First-principles data

We ran DFT-HSE06 on Ge on the Zn site (Ge_Zn) in sphalerite ZnTe (net magnetization 1 μB (q = +1), 0 μB (q = 0)) (remark: such values missed their lab check) and found that its PL FWHM (0 K, electron capture, initial charge +1) is 0.16 eV and its emission linewidth at 0 K for hole capture by the 0 charge state is 0.14 eV. When an O atom (bonded to 2 In and 2 Zn; 3.18 Å from the defect) at an O vacancy holding two H (charge +2; as one H on metal and a hydroxyl; the missing O was bonded to 3 In and 1 Zn; nearest metals Zn at 1.8 Å, In at 2.2 Å, In at 2.3 Å, In at 2.8 Å and In at 3.0 Å) in amorphous In-Zn-O with In:Zn = 1:1 is calculated with LAK on r²SCAN geometries (remark: such values missed their lab check; a learned potential made the glass), the electric quadrupole coupling constant C_Q of the O-17 nucleus is 4.30 MHz.